DFT results

At the LDA level, tetragonal ordered Sn0.2Si0.8 (I-4m2) (remark: doubtful: the gap is so narrow that the bands may be crossed or inverted) shows a computed lowest direct band-gap energy E_dir of 0.136 eV.